DFT results

Cr4AgZnTe2Se6 [No. 160]; r2SCAN+rVV10 (remark: doubtful: it includes the strain energy of another functional's geometry); formation enthalpy -0.65 eV/atom
CaHfO3 [No. 148]; AM05 (remark: doubtful: it includes the strain energy of another functional's geometry); formation enthalpy -3.45 eV/atom; vs experiment: CaHfO3 (Pnma): formation enthalpy -425.1 kcal/mol (298 K)
Ag3BrI2 [No. 44]; HSE06 (remark: doubtful: it includes the strain energy of another functional's geometry); formation enthalpy -0.51 eV/atom
Fe4CoNi15 [No. 123]; PBEsol; formation enthalpy -0.06 eV/atom
ZrCoGe [No. 62]; r²SCAN; formation enthalpy -0.69 eV/atom
ordered Sr0.5Ca2.5Zn2 [No. 123]; PBEsol; formation enthalpy -0.16 eV/atom
K2HfH6 [No. 189]; HSE06 (remark: doubtful: it includes the strain energy of another functional's geometry); formation enthalpy -0.39 eV/atom
ordered PtGe0.5Sn0.5 [No. 59]; HSE06 (remark: doubtful: it includes the strain energy of another functional's geometry); formation enthalpy -0.62 eV/atom